Calculated properties

SevenNet-l3i5 (machine-learned potential) predicts that tetragonal Ba2AgO4 [I4/mmm, #139] has an elastic constant C44 of 30.12 GPa, a Poisson's ratio (Hill average) of 0.295, a longitudinal speed of sound in a polycrystal of 4.455 km/s, a transverse speed of sound in a polycrystal of 2.401 km/s and an elastic Debye temperature of 310.0 K.

DFT (r2SCAN) predicts that rhombohedral KAuICl [R3m, #160] has an elastic constant C44 of -0.41 GPa.

rVV10 gives hexagonal Ga2TeSe [P-6m2, #187] an elastic constant C44 of 10.24 GPa and a Poisson's ratio (Hill average) of 0.259.

PET-MAD-S 1.6 (machine-learned potential) predicts that trigonal CsAgSnCl6 [P312, #149] has an elastic constant C44 of 7.37 GPa, a Poisson's ratio (Hill average) of 0.368, a longitudinal speed of sound in a polycrystal of 2.646 km/s, a transverse speed of sound in a polycrystal of 1.207 km/s and an elastic Debye temperature of 124.4 K.

PET-OMAD-S (machine-learned potential) predicts that hexagonal TiNb2N3 [P63mc, #186] has an elastic constant C44 of 50.01 GPa, a Poisson's ratio (Hill average) of 0.406, a longitudinal speed of sound in a polycrystal of 6.783 km/s, a transverse speed of sound in a polycrystal of 2.695 km/s and an elastic Debye temperature of 391.0 K.

PET-OMat-S (machine-learned potential) predicts that rhombohedral BeCd3S2Te2 [R3m, #160] has an elastic constant C44 of 14.29 GPa, a Poisson's ratio (Hill average) of 0.330, a longitudinal speed of sound in a polycrystal of 3.731 km/s, a transverse speed of sound in a polycrystal of 1.880 km/s and an elastic Debye temperature of 207.6 K.

SevenNet-0 (machine-learned potential) gives hexagonal Sr2Cu2SiGe [P-6m2, #187] an elastic constant C44 of 17.65 GPa, a Poisson's ratio (Hill average) of 0.351, a longitudinal speed of sound in a polycrystal of 3.899 km/s, a transverse speed of sound in a polycrystal of 1.866 km/s and an elastic Debye temperature of 218.8 K.

PET-MAD-S 1.6 (machine-learned potential) gives tetragonal Ga4PAsSb2 [I-4, #82] an elastic constant C44 of 48.09 GPa, a Poisson's ratio (Hill average) of 0.239, a Vickers hardness (empirical estimate) of 5.597 GPa, a longitudinal speed of sound in a polycrystal of 4.543 km/s, a transverse speed of sound in a polycrystal of 2.660 km/s and an elastic Debye temperature of 300.7 K.

MACE-MPA-0 (machine-learned potential) predicts that tetragonal Rb2BeO2 [I4/mmm, #139] has an elastic constant C44 of 3.71 GPa, a Poisson's ratio (Hill average) of 0.342, a longitudinal speed of sound in a polycrystal of 3.265 km/s, a transverse speed of sound in a polycrystal of 1.598 km/s and an elastic Debye temperature of 190.7 K.

PET-OMAD-S (machine-learned potential) predicts that RbY2TlS4 [P-6m2] has an elastic constant C44 of 25.06 GPa, a Poisson's ratio (Hill average) of 0.263, a longitudinal speed of sound in a polycrystal of 4.128 km/s, a transverse speed of sound in a polycrystal of 2.340 km/s and an elastic Debye temperature of 262.6 K.

SevenNet-l3i5 (machine-learned potential) predicts that Hf2TaTi3N6 [R32] has an elastic constant C44 of 100.5 GPa, a Poisson's ratio (Hill average) of 0.312, a longitudinal speed of sound in a polycrystal of 6.836 km/s, a transverse speed of sound in a polycrystal of 3.572 km/s and an elastic Debye temperature of 543.7 K.

PET-MAD-S 1.6 (machine-learned potential) predicts that tetragonal WMo8 [I4/mmm, #139] has an elastic constant C44 of 101.4 GPa, a Poisson's ratio (Hill average) of 0.262, a longitudinal speed of sound in a polycrystal of 5.356 km/s, a transverse speed of sound in a polycrystal of 3.043 km/s and an elastic Debye temperature of 401.0 K.

PET-OMAD-S (machine-learned potential) predicts that Ta4AlW5 [P4/mmm] has an elastic constant C44 of 68.45 GPa, a Poisson's ratio (Hill average) of 0.358, a longitudinal speed of sound in a polycrystal of 4.366 km/s, a transverse speed of sound in a polycrystal of 2.052 km/s and an elastic Debye temperature of 271.4 K.

PET-OMat-S (machine-learned potential) gives trigonal B4P2AsSb [P3m1, #156] an elastic constant C44 of 98.89 GPa, a Poisson's ratio (Hill average) of 0.162, a Vickers hardness (empirical estimate) of 17.18 GPa, a longitudinal speed of sound in a polycrystal of 7.920 km/s, a transverse speed of sound in a polycrystal of 5.032 km/s and an elastic Debye temperature of 684.4 K.

PET-MAD-S 1.6 (machine-learned potential) gives tetragonal Ti2NbWN2 [P4mm, #99] an elastic constant C44 of 92.04 GPa, a Poisson's ratio (Hill average) of 0.317, a longitudinal speed of sound in a polycrystal of 5.835 km/s, a transverse speed of sound in a polycrystal of 3.020 km/s and an elastic Debye temperature of 435.8 K.

PET-OMAD-S+D3(BJ) (machine-learned potential) gives chalcopyrite ZnGeSb2 an elastic constant C44 of 33.32 GPa, a Poisson's ratio (Hill average) of 0.304, a longitudinal speed of sound in a polycrystal of 3.881 km/s, a transverse speed of sound in a polycrystal of 2.060 km/s and an elastic Debye temperature of 228.3 K.

MACE-MPA-0 (machine-learned potential) gives Mg2PbGeAs4 [I-4] an elastic constant C44 of 17.08 GPa, a Poisson's ratio (Hill average) of 0.374, a longitudinal speed of sound in a polycrystal of 3.702 km/s, a transverse speed of sound in a polycrystal of 1.658 km/s and an elastic Debye temperature of 183.4 K.

LDA+U predicts that tetragonal YLuVAsO8 [I-4m2, #119] has an elastic constant C44 of 57.72 GPa, a highest zone-centre vibration of the computed cell of 927.2 cm⁻¹, an energy of mixing from Y2VAsO8 and Lu2VAsO8 in the I-4m2 structure of 6.908 meV/atom, a Poisson's ratio (Hill average) of 0.330, a longitudinal speed of sound in a polycrystal of 6.391 km/s and a transverse speed of sound in a polycrystal of 3.219 km/s.

PET-OMat-S (machine-learned potential) gives tetragonal SrSiAs2 [I-42d, #122] an elastic constant C44 of 16.88 GPa, a Poisson's ratio (Hill average) of 0.331, a longitudinal speed of sound in a polycrystal of 3.922 km/s, a transverse speed of sound in a polycrystal of 1.973 km/s and an elastic Debye temperature of 222.4 K.

SevenNet-l3i5 (machine-learned potential) predicts that tetragonal Cd2MgS2Te [I-4m2, #119] has an elastic constant C44 of 20.20 GPa, a Poisson's ratio (Hill average) of 0.351, a longitudinal speed of sound in a polycrystal of 3.902 km/s, a transverse speed of sound in a polycrystal of 1.870 km/s and an elastic Debye temperature of 205.7 K.

PET-OMAD-S (machine-learned potential) predicts that rhombohedral CaPdAgGa [R3m, #160] has an elastic constant C44 of 19.56 GPa, a Poisson's ratio (Hill average) of 0.313, a longitudinal speed of sound in a polycrystal of 3.523 km/s, a transverse speed of sound in a polycrystal of 1.837 km/s and an elastic Debye temperature of 224.7 K.

PET-OMat-S (machine-learned potential) gives rhombohedral CdSnAsSb [R3m, #160] an elastic constant C44 of 9.80 GPa, a Poisson's ratio (Hill average) of 0.320, a longitudinal speed of sound in a polycrystal of 3.249 km/s, a transverse speed of sound in a polycrystal of 1.671 km/s and an elastic Debye temperature of 173.8 K.

PET-MAD-S 1.6 (machine-learned potential) gives BaInSb [P3m1] an elastic constant C44 of 26.20 GPa, a Poisson's ratio (Hill average) of 0.300, a longitudinal speed of sound in a polycrystal of 3.112 km/s, a transverse speed of sound in a polycrystal of 1.663 km/s and an elastic Debye temperature of 167.0 K.

PET-MAD-S 1.6 (machine-learned potential) gives tetragonal BaSrPt [I4mm, #107] an elastic constant C44 of 7.52 GPa, a Poisson's ratio (Hill average) of 0.284, a longitudinal speed of sound in a polycrystal of 2.620 km/s, a transverse speed of sound in a polycrystal of 1.438 km/s and an elastic Debye temperature of 144.2 K.